hydroxylated rutile SnO2(110) with surface densities of 4.7 terminal and 4.7 bridging OH per nm², Sn atom (in C2H8NOSn; bonded to O and N, and to 3 O of the surface) of the adsorbed product of the step (O)2Sn(NMe2)2* + H2O → (O)2Sn(NMe2)(OH)* + HNMe2 (earlier: Sn(NMe2)4 binds at O-H and loses NMe2 as HNMe2, then the grafted group loses NMe2 as HNMe2 to another O-H), coverage 0.78 per nm²
functional: r2SCAN+rVV10
remark: one NMe2 had taken a further hydrogen beforehand, which the equation doesn't show; the product may have lower forms
Sn-O bond distance: 1.97 angstrom
Sn-N bond distance: 2.23 angstrom
distance from Sn to the nearest surface O atom: 1.94 angstrom
maximum Sn–O bond distance to the substrate: 2.15 angstrom
vertical offset Δz from the highest non-H atom of the pre-adsorption surface: 0.7 angstrom